Simulation summary

monoclinic YPd8Zn2 (C2/m)
functional: r2SCAN
states at the Fermi level: 0.31 per eV per atom

trigonal Nb3VGa2C2 (P3m1)
functional: r2SCAN
states at the Fermi level: 0.46 per eV per atom

tetragonal Pd2Al3 (I4/mmm)
functional: r2SCAN
states at the Fermi level: 0.23 per eV per atom

monoclinic Li4Ni3Cr3Te2O16 (Cm)
functional: r2SCAN+U
states at the Fermi level: 0.15 per eV per atom

rhombohedral BaAg2Al (R-3m)
functional: r2SCAN
states at the Fermi level: 0.50 per eV per atom

W4MoCr5 (P4/mmm)
functional: r2SCAN
states at the Fermi level: 0.44 per eV per atom

monoclinic YSc (C2/m)
functional: r2SCAN
states at the Fermi level: 1.02 per eV per atom

orthorhombic SrInGa3 (Cmcm)
functional: r2SCAN
states at the Fermi level: 0.29 per eV per atom

hexagonal Y3Mg2Cu3 (P63/mcm)
functional: r2SCAN
states at the Fermi level: 0.68 per eV per atom

Sr2YZn6 (P6/mmm)
functional: r2SCAN
states at the Fermi level: 0.75 per eV per atom

tetragonal CoRh2Zn (P4/mmm)
functional: r2SCAN
states at the Fermi level: 0.62 per eV per atom

monoclinic Mg7Pd2Zn2 (C2/m)
functional: r2SCAN
states at the Fermi level: 0.28 per eV per atom